Calculated properties

We ran r²SCAN+rVV10 on a 5-atom Mo cluster on bare α-Al2O3(0001) (unreacted with the surface) (remark: this method missed its lab check; the flat form isn't level) and found that its energy of the heaped or upright form less the flat-lying form is -0.23 eV.
We ran RPBE on a 5-atom Co cluster on Cu(111) (unreacted with the surface) (remark: the same calculation in r2SCAN+rVV10 missed its lab check) and found that its energy of the heaped or upright form less the flat-lying form is -0.15 eV.
We ran HSE06+D3(BJ)//r²SCAN+rVV10 on Cu_2 on clean Si(100)-p(2×2) with buckled dimers (no reaction with the surface) (remark: the same calculation in r2SCAN+rVV10 missed its lab check; may include a change of the surface itself; an atom lies within the surface; the program warned about an electronic state) and found that its energy of the heaped or upright form less the flat-lying form is 0.30 eV.
When Mo_2/α-cristobalite SiO₂(101), F coverage 4.9 per nm² (no reaction with the surface) is calculated with HSE06+D3(BJ)//r²SCAN+rVV10 (remark: the same calculation in r2SCAN+rVV10 missed its lab check), the energy of the heaped or upright form less the flat-lying form is 0.13 eV.
When Au2/W(110) (no reaction with the surface) is calculated with DFT-PBEsol (remark: the same calculation in r2SCAN+rVV10 missed its lab check), the energy of the heaped or upright form less the flat-lying form is 2.05 eV.
When a 4-atom Al cluster on Al(111) (unreacted with the surface) is calculated with DFT-PBEsol (remark: the same calculation in r2SCAN+rVV10 missed its lab check), the energy of the heaped or upright form less the flat-lying form is 0.54 eV.
We ran DFT-PBEsol on Pt3 cluster adsorbed on clean MgO(100) (no reaction with the surface) (remark: the same calculation in r2SCAN+rVV10 missed its lab check) and found that its energy of the heaped or upright form less the flat-lying form is -0.88 eV.
We ran DFT-PBEsol on Al5 cluster on defective freestanding 1L-MoS₂, with 1 of every 16 top-face S atoms missing (no reaction with the surface) (remark: the same calculation in r2SCAN+rVV10 missed its lab check; the flat form isn't level) and found that its energy of the heaped or upright form less the flat-lying form is -0.08 eV.
When Au6 cluster adsorbed on clean TiN(100) (no reaction with the surface) is calculated with RPBE (remark: the same calculation in r2SCAN+rVV10 missed its lab check; a larger cell may hold a lower, longer shape), the energy of the heaped or upright form less the flat-lying form is 0.28 eV.
When a cluster of 2 molybdenum atoms on an octahedrally coordinated (1T) HfS₂ monolayer (no reaction with the surface) is calculated with HSE06+D3(BJ)//r²SCAN+rVV10 (remark: the same calculation in r2SCAN+rVV10 missed its lab check; rests on an intact structure that is metastable against reacting with the surface; the program warned about an electronic state), the energy of the heaped or upright form less the flat-lying form is 0.48 eV.
We ran RPBE on Al3/Mo(110) (no reaction with the surface) (remark: the same calculation in r2SCAN+rVV10 missed its lab check) and found that its energy of the heaped or upright form less the flat-lying form is 1.68 eV.
When Al_5 on clean Ge(100)-p(2×2) with buckled dimers (no reaction with the surface) is calculated with DFT-PBEsol (remark: the same calculation in r2SCAN+rVV10 missed its lab check; a much lower form may have been missed; rests on an intact structure that is metastable against reacting with the surface; the flat form isn't level), the energy of the heaped or upright form less the flat-lying form is 1.29 eV.
When Ta6/Ti(0001) (no reaction with the surface) is calculated with DFT-PBEsol (remark: the same calculation in r2SCAN+rVV10 missed its lab check; the program warned about an electronic state; the slab's magnetism may be an artefact), the energy of the heaped or upright form less the flat-lying form is -0.29 eV.
We ran r²SCAN+rVV10 on Mn_2/Gr (no reaction with the surface) (remark: this method missed its lab check) and found that its energy of the heaped or upright form less the flat-lying form is 0.34 eV.
When Mo_5 on single-layer WS₂ (no reaction with the surface) is calculated with DFT-PBEsol (remark: the same calculation in r2SCAN+rVV10 missed its lab check; rests on an intact structure that is metastable against reacting with the surface), the energy of the heaped or upright form less the flat-lying form is -2.11 eV.
We ran r²SCAN+rVV10 on a 5-atom Al cluster on Ru(0001), with a full layer of H in fcc hollows (no reaction with the surface) (remark: this method missed its lab check; a larger cell may hold a lower, longer shape; rests on an intact structure that is metastable against reacting with the surface) and found that its energy of the heaped or upright form less the flat-lying form is 0.39 eV.